| formula | symmetry | case | functional | cell spin magnetic moment [μ_B] | highest spin magnetic moment among all atomic sites [μ_B] |
|---|---|---|---|---|---|
| ZnBi2MnO6 | R3 | neutral H interstitial, 30-atom cell | PBEsol | 9.993 | 3.144 |